Computed values

a free-standing (001) film of 4 cation layers cut from tetragonal (P42/nmc) HfO2, indexed on a 3.6 × 3.6 × 5.2 Å cell, with 2 × (O replaced by 2 F) on each face per 25 Å² cell / r2SCAN+rVV10 (remark: not checked against measurements; the film left that phase as it relaxed, and what it became depends on the search) / excess energy normalised to surface area, averaged over both sides, taking the crystal and free HF and H2O at 0 K as zero: -1.466 J m-2 / E_rel w.r.t. bulk monoclinic P21/c, HF(g) and H2O(g) at 0 K: -453.9 meV per cation
free-standing (011) slab of polar orthorhombic (Pca21) ZrO2 with 8 cation layers, clean slab at -3% equibiaxial strain, polar axis along [001] / HSE06 on r2SCAN+rVV10 geometries (remark: not checked against measurements; includes the effect of the field from its faces' net charge; it may have no barrier to the lower form; only metastable) / surface excess energy per unit area, averaged over both sides and referenced to the equally strained crystal: 1.892 J m-2 / excess energy over the strain-free bulk monoclinic polymorph (P21/c): 655.2 meV per cation